NiSi (Pnma), (111) surface, outer planes as cut: Si/Ni/Si2/Ni at depths of 0.0/0.2/0.4/0.6 Å, axes: 5.2 × 3.4 × 5.6 Å | RPBE//rev-vdW-DF2 (remark: not checked against measurements) | workfunction: 4.63 eV [experiment: NiSi (Pnma): work function 4.84 eV]
zinc-blende SiGe (F-43m, no. 216), V(Si) defect, an ordered alloy, charge -2, spin 1, about C3v symmetry, nucleus: Si with 4 Ge at 2.40 to 2.44 Å, 2.44 Å from the atom with the most spin, mean of 6 alike | DD-PBE0 on HSE06 geometries (remark: the ground state is unsure; the isotropic part lacks core polarization) | ²⁹Si Fermi contact term: -13.8 MHz | anisotropic ²⁹Si hyperfine constant b (A∥ = a + 2b): -2.95 MHz
wurtzite AlN with 8.33% B and 8.33% Y on the cation sublattice, fully relaxed, single Al40B4Y4N48 SQS | r2SCAN+rVV10 | mean atomic charge of Al from Bader analysis: 2.49 e | mean atomic charge of B from Bader analysis: 2.20 e | mean atomic charge of Y from Bader analysis: 1.96 e | mean atomic charge of N from Bader analysis: -2.43 e
gaseous TaF5(NMe3)⁻, doublet, anion of: pentafluoro(trimethylamine)tantalum | ωB97X-D3(BJ) | center-to-ligand d_min(Ta–F): 1.935 Å | largest Ta–F separation between centre and ligand: 2.015 Å | Ta–N distance: 2.395 Å | min ∠F-Ta-F: 89 deg | largest fluorine–tantalum–fluorine bond angle: 176 deg | minimum F-Ta-N angle: 79 deg
bare Cu(100) surface, C atom (bonded to H and 2 C, and to Cu of the surface; one of 3 alike) of intact adsorbed pyridine, adsorption density 0.99 nm⁻² | PBEsol ΔSCF on r2SCAN+rVV10 geometries (remark: its lab check passed, but had no case like this) | binding energy E_b of the carbon 1s level with respect to the Fermi energy after calibration to one experimental line: 284.39 eV
a-InGaZnO (In:Ga:Zn = 2:2:1), In atom (bonded to 6 O at 2.10 to 2.29 Å), quenched structure 1, no defects | HSE06 on r2SCAN geometries (remark: such values missed their lab check, which had only other elements; a learned potential made the glass) | ¹¹⁵In NQCC (C_Q): -233 MHz
single W atom on free-standing monolayer 1H-MoTe2 with one Te of the top layer substituted by O, adsorption site on approach from below | r2SCAN+rVV10 | Bader charge of W: 0.32 e | Hirshfeld-partitioned spin magnetization on W: 3.98 μ_B | total spin moment of the cell: 6 μ_B | r_min(W–Te): 2.68 Å
the reaction CH2NH* → CH2* + NH* on Ni(111) | harmonic transition-state theory on r2SCAN+rVV10//rev-vdW-DF2 (remark: the same calculation in rev-vdW-DF2 missed its lab check on barriers) | log10 k_fwd (s⁻¹) at 200 °C: 5.0 | log10 k_fwd (s⁻¹) at 300 °C: 6.4 | log10 k_fwd (s⁻¹) at 400 °C: 7.5 | log10(k_rev/s⁻¹) at 300 °C, per site at unit coverages: 2.3 | log10 of the reactive uptake coefficient per gas-surface collision at T = 300 °C: 0.0
gas-phase reaction Ir(iPr-fmd)3 → Ir(iPr-fmd)2 + iPr-fmd, iPr-fmd: N,N'-diisopropylformamidinato | a collision-limit estimate on ωB97M-V//PBE0-D3(BJ) (remark: not checked against measurements) | log10 k_∞ (s⁻¹), upper bound, 200 °C: -9.3 | log10 k_∞ (s⁻¹), upper bound, 300 °C: -3.7 | log10 k_∞ (s⁻¹), upper bound, 400 °C: 0.3
gaseous AlMe(OEt), name: ethoxo(methyl)aluminium | ωB97X-D3(BJ) | zero point energy (ZPE): 2.885 eV
(101)-oriented alpha-cristobalite SiO2 with 4.9 Q3 Si-OH surface sites per nm², band of the rock of CH3 bonded to N (the 3rd highest in wavenumber of 5 such; 2 modes per cell) at the reacting site after the step O-H* + SiMe2(NMe2)2 → O-SiMe(NMe2)2* + CH4, cell covering 1.6 square nanometres | PBEsol (remark: such values missed their lab check in r2SCAN+rVV10; the product may have lower forms) | intensity-weighted band center in the harmonic approximation: 1134 cm-1
surface reaction MoO(OH)_ads → MoO2_ads + H_ads on tetragonal MoSi2(110) terminated by both Mo and Si atoms | harmonic transition-state theory on rev-vdW-DF2 (remark: this method missed its lab check on barriers) | log10 k_fwd (s⁻¹) at 200 °C: 4.5 | log10 k_fwd (s⁻¹) at 300 °C: 5.9 | log10 k_fwd (s⁻¹) at 400 °C: 6.8 | log10(k_rev/s⁻¹) at 300 °C, per site at unit coverages: 3.7